Calculations on (001)-oriented polar orthorhombic Hf0.5Zr0.5O2 (space group Pca2_1) between short-circuited titanium-terminated TiN(111) electrodes (8 cation layers thick, ordered alloy, rock-salt TiN strained to match the film, abrupt interfaces, single domain, polarization referenced to cubic fluorite, 1/2 extra N per outermost cation at the top interface, polarization pointing away from that interface) with r2SCAN+rVV10 (remark: not checked against measurements; the film became distorted at an interface) yield an out-of-plane E-field in the film (negative if depolarizing) of -4.7 MV/cm.
With PBEsol on r2SCAN+rVV10 geometries, we obtain for a shorted MFM stack of RuAl(110)/o-Hf0.5Zr0.5O2(001) (Pca21)/RuAl(110) (8 cation planes thick, ordered alloy, CsCl-type RuAl strained to fit the film, abrupt single-domain model, polarization counted from cubic fluorite, with 1/2 O added and 1/2 H added for each outermost cation at its top interface, polarized toward the top interface) (remark: not checked against measurements) an out-of-plane E-field in the film (negative if depolarizing) of 1.4 MV/cm.